DFT results

We ran r2SCAN meta-GGA on Cs₂CuBrCl₆ (I4/mmm, tetragonal) (shear strain of +4.5% between the [001] and [100] directions) and found that its electron band mass is 0.42 m_0.